Experiment gives Y2O3 (Ia-3) a formation enthalpy of -3.953 eV/atom (298 K). We ran LDA on cubic Y₂O₃ (remark: doubtful: it includes the strain energy of another functional's geometry) and found that its heat of formation is -4.00 eV per atom.